IrCuAl in No. 156 by PBE (remark: doubtful: it includes the strain energy of another functional's geometry) -> formation enthalpy -0.19 eV per atom
Ta3NbC2 in No. 156 by RPBE -> formation enthalpy -0.63 eV per atom